Simulation summary

According to HSE06, CeHf₇O₁₆ (P1, No. 1) has a calculated energy gap including spin-orbit interaction of 3.74 eV, a ρ_calc of 9.94 g/cm³ and an E_compound − E_competing phases of 44 meV/atom. According to HSE06, CeSn7O16 (Fmmm) has a calculated energy gap including spin-orbit interaction of 3.23 eV, a ρ_calc of 6.82 g/cm³ and an E_compound − E_competing phases of 55 meV/atom. According to HSE06, TiGe7O16 (Cmmm) has a calculated energy gap including spin-orbit interaction of 3.32 eV and an E_compound − E_competing phases of 8 meV/atom. According to r2SCAN's bands with HSE06's correction to the gap (with spin-orbit coupling), RhIrS₃ (R3̄, No. 148) (temperature: 600, carriers: electrons, doping: 19) has a calculated energy gap including spin-orbit interaction of 1.59 eV.